Compound	Case	Theory	Remark	Result
initially bare cubic TaN(100), after replacing 2.6 N per nm² by O	0.77 nm^2 surface supercell	r2SCAN+rVV10	a rebuilt layer, which a real surface needn't reach; r2SCAN+rVV10's magnetism here may be an artefact; the starting surface has a lower form	Q_Bader (mean, before modification) of surface Ta that ends up bonded to 1 added O 1.90 e; ⟨q_Bader⟩ after modification, surface Ta coordinated by 1 added O 2.48 e; starting mean length of the surviving Ta–N back bonds at surface Ta to which 1 added O will be bonded 2.220 Å; mean Ta–N back-bond length after modification, intact back bonds of surface Ta bonded to 1 added O 2.223 Å
OH-terminated β-Ga2O3(010) (5.8 terminal and 5.8 bridging groups per nm²) after exchange of 11.6 OH groups per nm² for chlorine	1.37 nm^2 surface supercell	r2SCAN+rVV10	a rebuilt layer, which a real surface needn't reach	average Bader charge before modification on lifted surface Ga bonded to 4 added Cl 1.95 e; mean Bader charge of lifted surface Ga bonded to 4 Cl from the added atoms, after modification 1.66 e
initially bare amorphous HfO2 surface at an adsorbed HF coverage of 15.1 nm⁻²	1.20 nm^2 surface supercell	r2SCAN+rVV10	a rebuilt layer, which a real surface needn't reach; one patch of a glass that a learned potential made	Q_Bader (mean, before modification) of surface O that ends up bonded to 1 added H -1.31 e; ⟨q_Bader⟩ after modification, surface O coordinated by 1 added H -1.31 e; starting mean length of the surviving O–Hf back bonds at surface O to which 1 added H will be bonded 2.076 Å; mean O–Hf back-bond length after modification, intact back bonds of surface O bonded to 1 added H 2.184 Å
silicon (110) surface, fully hydrogen-terminated with one H per top Si atom, after adsorbing 1.6 HF per nm²	1.25 nm^2 surface supercell	r2SCAN+rVV10	a rebuilt layer, which a real surface needn't reach	Q_Bader (mean, before modification) of surface Si that ends up bonded to 1 added H 0.33 e; ⟨q_Bader⟩ after modification, surface Si coordinated by 1 added H 1.03 e; dbb(Si–Si), mean over intact back bonds, before modification, surface Si bonded to 1 added H 2.350 Å; ⟨d(Si–Si)⟩ of the intact back bonds after modification for surface Si bonded to 1 of the added H atoms 2.343 Å
initially bare Cu(100), after adsorbing 7.9 I per nm²	1.01 nm² cell	r2SCAN+rVV10	a rebuilt layer, which a real surface needn't reach	Q_Bader (mean, before modification) of surface Cu that ends up bonded to 1 added I -0.01 e; ⟨q_Bader⟩ after modification, surface Cu coordinated by 1 added I 0.11 e; dbb(Cu–Cu), mean over intact back bonds, before modification, surface Cu bonded to 1 added I 2.502 Å; ⟨d(Cu–Cu)⟩ of the intact back bonds after modification for surface Cu bonded to 1 of the added I atoms 2.521 Å
HF-dosed SiO2 (101) surface (α-cristobalite, initially 4.9 ≡Si-OH per nm², all single silanols) after adsorption of 2.5 HF per nm²	1.63 nm^2 surface supercell	r2SCAN+rVV10	-	Q_Bader (mean, before modification) of surface Si that ends up bonded to 1 added F 3.35 e; ⟨q_Bader⟩ after modification, surface Si coordinated by 1 added F 3.37 e; starting mean length of the surviving Si–O back bonds at surface Si to which 1 added F will be bonded 1.619 Å; mean Si–O back-bond length after modification, intact back bonds of surface Si bonded to 1 added F 1.606 Å
TiO2(101) (anatase, initially bare) after HF adsorption to a surface coverage of 1.7 per square nanometer	1.16 nm^2 surface supercell	r2SCAN+rVV10	-	Q_Bader (mean, before modification) of surface O that ends up bonded to 1 added H -1.04 e; ⟨q_Bader⟩ after modification, surface O coordinated by 1 added H -1.22 e; starting mean length of the surviving O–Ti back bonds at surface O to which 1 added H will be bonded 1.829 Å; mean O–Ti back-bond length after modification, intact back bonds of surface O bonded to 1 added H 1.994 Å
initially bare NiAl(110), after adsorbing 13.0 Br per nm²	0.92 nm² cell	r2SCAN+rVV10	a rebuilt layer, which a real surface needn't reach	Q_Bader (mean, before modification) of surface Al that ends up bonded to 1 added Br 1.51 e; ⟨q_Bader⟩ after modification, surface Al coordinated by 1 added Br 1.75 e; starting mean length of the surviving Al–Ni back bonds at surface Al to which 1 added Br will be bonded 2.508 Å; mean Al–Ni back-bond length after modification, intact back bonds of surface Al bonded to 1 added Br 2.496 Å
InP(110) + 16.3 H/nm² (adsorbed on the bare surface)	1.47 nm^2 surface supercell	r2SCAN+rVV10	a rebuilt layer, which a real surface needn't reach	Q_Bader (mean, before modification) of surface In that ends up bonded to 1 added H 0.87 e; ⟨q_Bader⟩ after modification, surface In coordinated by 1 added H 0.69 e; starting mean length of the surviving In–P back bonds at surface In to which 1 added H will be bonded 2.509 Å; mean In–P back-bond length after modification, intact back bonds of surface In bonded to 1 added H 2.596 Å
(0001)-oriented GaN with OH (θ = 0.75) and H2O (θ = 0.25) on separate top Ga atoms, after F-for-OH substitution at an areal density of 2.9 × 10¹⁴ cm⁻²	1.05 nm^2 surface supercell	r2SCAN+rVV10	the polar slab has an unscreened field; the starting surface has a lower form	Q_Bader (mean, before modification) of surface Ga that ends up bonded to 1 added F 1.74 e; ⟨q_Bader⟩ after modification, surface Ga coordinated by 1 added F 1.78 e; starting mean length of the surviving Ga–N back bonds at surface Ga to which 1 added F will be bonded 1.949 Å; mean Ga–N back-bond length after modification, intact back bonds of surface Ga bonded to 1 added F 1.939 Å
a rearranged form of amorphous Si3N4 with NH2 and NH, after adsorbing 0.9 HF per nm²	1.16 nm² cell	r2SCAN+rVV10	a rebuilt layer, which a real surface needn't reach; one patch of a glass that a learned potential made	Q_Bader (mean, before modification) of surface N that ends up bonded to 1 added H -2.40 e; ⟨q_Bader⟩ after modification, surface N coordinated by 1 added H -2.05 e; starting mean length of the surviving N–Si back bonds at surface N to which 1 added H will be bonded 1.712 Å; mean N–Si back-bond length after modification, intact back bonds of surface N bonded to 1 added H 1.693 Å
AlN(10-10), with one NH2 on each top Al and one H on each top N, after adsorbing 4.3 HCl per nm²	0.93 nm^2 surface supercell	r2SCAN+rVV10	-	Q_Bader (mean, before modification) of surface N that ends up bonded to 1 added H -1.55 e; ⟨q_Bader⟩ after modification, surface N coordinated by 1 added H -1.49 e
hydroxyl-terminated MgO(111) slab with 13.1 bridging OH per nm², modified by substituting Cl for 9.8 OH per nm²	0.92 nm^2 surface supercell	r2SCAN+rVV10	a rebuilt layer, which a real surface needn't reach; this coverage is unstable against its neighbours, or a lower structure was missed	average Bader charge before modification on lifted surface Mg bonded to 5 added Cl 1.75 e; mean Bader charge of lifted surface Mg bonded to 5 Cl from the added atoms, after modification 1.73 e
RuAl(110) + 12.0 Cl/nm² (adsorbed on the bare surface)	1.00 nm^2 surface supercell	r2SCAN+rVV10	a rebuilt layer, which a real surface needn't reach; r2SCAN+rVV10's magnetism here may be an artefact	Q_Bader (mean, before modification) of surface Al that ends up bonded to 1 added Cl 1.72 e; ⟨q_Bader⟩ after modification, surface Al coordinated by 1 added Cl 2.11 e; starting mean length of the surviving Al–Ru back bonds at surface Al to which 1 added Cl will be bonded 2.573 Å; mean Al–Ru back-bond length after modification, intact back bonds of surface Al bonded to 1 added Cl 2.558 Å
originally bare (0001) face of alpha-Al2O3 after uptake of 10.2 HF molecules per square nanometer	1.37 nm^2 surface supercell	r2SCAN+rVV10	a rebuilt layer, which a real surface needn't reach	Q_Bader (mean, before modification) of surface O that ends up bonded to 1 added H -1.71 e; ⟨q_Bader⟩ after modification, surface O coordinated by 1 added H -1.51 e; starting mean length of the surviving O–Al back bonds at surface O to which 1 added H will be bonded 1.812 Å; mean O–Al back-bond length after modification, intact back bonds of surface O bonded to 1 added H 1.924 Å
F/Al(110) with 13.3 F atoms nm⁻² adsorbed on the originally clean surface	0.90 nm^2 surface supercell	r2SCAN+rVV10	a rebuilt layer, which a real surface needn't reach	Q_Bader (mean, before modification) of surface Al that ends up bonded to 1 added F 0.00 e; ⟨q_Bader⟩ after modification, surface Al coordinated by 1 added F 0.37 e; dbb(Al–Al), mean over intact back bonds, before modification, surface Al bonded to 1 added F 2.813 Å; ⟨d(Al–Al)⟩ of the intact back bonds after modification for surface Al bonded to 1 of the added F atoms 2.771 Å